DFT results

We ran HSE12s+SOC on Au3CuAg2 [C2/m] (-1.5% uniaxial strain along [010]) and found that its calculated E_gap is 0.0 eV.
When Rh7Co [Fm-3m] is calculated with MACE-MPA-0 (machine-learned potential) (remark: not the ground state), the speed of sound (longitudinal, polycrystalline) is 6.377 km/s, the speed of sound (shear waves, polycrystal) is 3.556 km/s and the elastic-constant Debye temperature T_D is 489.8 K.
We ran DFT (r2SCAN) on AgCu2Br4 [I-4] and found that its formation energy from the elements is -0.5 eV atom⁻¹.
We ran DFT (PBEsol) on InAl3P2Sb2 [P3m1] and found that its G_VRH is 31.57 GPa, its Young's modulus (Voigt–Reuss–Hill average) is 81.02 GPa, its elastic stiffness constant C11 is 107.4 GPa, its elastic stiffness constant C12 is 42.59 GPa and its elastic stiffness constant C13 is 32.97 GPa.
When AgAcPH [P4/nmm] is calculated with SevenNet-0 (machine-learned potential), the elastic stiffness constant C44 is 43.27 GPa, the VRH Poisson's ratio is 0.335, the speed of sound (longitudinal, polycrystalline) is 3.833 km/s, the speed of sound (shear waves, polycrystal) is 1.911 km/s and the elastic-constant Debye temperature T_D is 240.1 K.
We ran DFT (r2SCAN) on BaLaAgS3 [Cmcm] and found that its V/N is 26 Å³ per atom.
When NbTi4Mo [P3m1] is calculated with PET-OMat-S (machine-learned potential) (remark: without LO-TO splitting), the highest phonon wavenumber at q = 0 (without LO–TO splitting) is 238 cm⁻¹.
When Ni2PdS4 [Cmmm] (at 6 GPa) is calculated with PET-MAD-S 1.6 (machine-learned potential), the frequency of the lowest Γ-point optical mode (negative values denote imaginary frequencies) is 103.8 cm⁻¹.
When W2GaC [R3m] is calculated with DFT (PBEsol), the frequency of the lowest Γ-point optical mode (negative values denote imaginary frequencies) is 99.06 cm⁻¹.
We ran AM05 on CaLaPdZn2 [Imm2] ((100) biaxial strain, ε = +1.2%) and found that its average DOS within approximately ±0.2 eV of the Fermi level is 0.707 states/eV per atom.
When Li3MoO3F3 [R3] is calculated with r2SCAN+D3(BJ)-ATM, the total (electronic + ionic) dielectric constant is 9.
We ran hybrid DFT (HSE06) on Na2TeF6 [P-31m] and found that its calculated lowest direct bandgap is 5.452 eV.
We ran r2SCAN+rVV10 on CaRuCu2 [R3m] and found that its formation energy from the elements is 0.2 eV atom⁻¹.
We ran r2SCAN+SOC on V3Ru [Immm] and found that its formation energy from the elements is -0.3 eV atom⁻¹.
When MgCdS2 [R3m] is calculated with WC, the calculated E_gap is 1.8 eV.
When Nb4Mn [I4/m] (+3% biaxial strain in the (001) plane, other dimensions held) is calculated with AM05, the average DOS within approximately ±0.2 eV of the Fermi level is 0.981 states/eV per atom.